Computed values

crystal & symmetry & method & formation energy [eV per atom] \\
\hline
Y$_6$Ge$_3$TeS$_2$ & C2/m & r2SCAN+rVV10 & -1.59 \\
NaCu4F8 & C2/m & r²SCAN & -1.85 \\
Eu$_2$CrSnO$_6$ & Fm$\bar{3}$m & r2SCAN+U & -2.67 \\
NaY$_2$OsO$_6$ & P2$_1$/c & r²SCAN & -2.66 \\
Cs$_5$RbH$_6$ & C2/m & r2SCAN+rVV10 & -0.29 \\
CsTlUCl$_6$ & P$\bar{3}$1c & r2SCAN+U & -1.97 \\
Li$_4$Cr$_3$Sn$_5$O$_{16}$ & Cm & r2SCAN+U & -2.09 \\
KOsO$_4$ & I4$_1$/a & r²SCAN & -1.40 \\
Hf$_3$Zr$_3$FeSn$_2$ & P$\bar{6}$2m & r²SCAN & -0.38 \\
La$_2$MgInN & P4/mmm & r²SCAN & -0.87 \\
Sc$_4$Mg$_3$Cu & P4/mmm & r²SCAN & -0.08 \\
NdRhIn$_5$ & P4/mmm & r²SCAN & -0.58 \\